Computed values

At the MACE-MPA-0 (machine-learned potential) level, Mg4MnO5 (space group I4/mmm) (+2% biaxial strain in the (001) plane) shows an average volume per atom of 10.3 A^3/atom. According to LDA, GeSi5C6 (space group P3m1) (-1.5% uniaxial strain along [11-20]) has an average volume per atom of 10.4 A^3/atom. According to AM05, Cd2AsF (space group P-6m2) has an average volume per atom of 22.5 A^3/atom. At the r2SCAN level, BaSrTi2O6 (space group P4mm) shows an average volume per atom of 12.4 A^3/atom. At the PBE level, InAlO3 (space group P6_3/mmc) (at 3 GPa) shows an average volume per atom of 11.1 A^3/atom. According to GFN1-xTB (tight binding), InGa4P5 (space group Imm2) (+3% uniaxial strain along [100]) has an average volume per atom of 23.3 A^3/atom. According to PBEsol, NbMoN2 (space group P-6m2) (at 10 GPa) has an average volume per atom of 10.0 A^3/atom. At the rev-vdW-DF2 level, Pb3C2Ge (space group P3m1) shows an average volume per atom of 22.9 A^3/atom.